{"compound": "antarcticite (CaH12O6Cl2)", "system": "S-for-O substitution (3-fold site), sublattice concentration 1/12", "method": "DFT-HSE06", "a-axis lattice constant [Å]": 8.012, "lattice constant c [Å]": 4.079, "mean dopant-site bond length (CN = 2) [Å]": 1.350, "lattice volume change on a per-atom basis [%]": 4.892}
{"compound": "SiO2", "space_group": "P6322, #182", "system": "Zn-for-Si substitution, sublattice concentration 1/12", "method": "DFT-HSE06", "a-axis lattice constant [Å]": 5.060, "lattice constant c [Å]": 8.755, "mean dopant-site bond length (CN = 4) [Å]": 1.913, "lattice volume change on a per-atom basis [%]": 1.592}